Computed values

* clean InN(000-1) surface with indium adatoms in a (2×2) arrangement, reaction H2(g) → H* + H* (dissociative adsorption; H goes to the N rest atom and H to the In adatom) at an adatom and the nearest rest atom (bare In and bare N), 1.30 nm² cell: r2SCAN+rVV10 length of the new H-N bond in the product 1.02 Å, length of the new H-In bond in the product 1.71 Å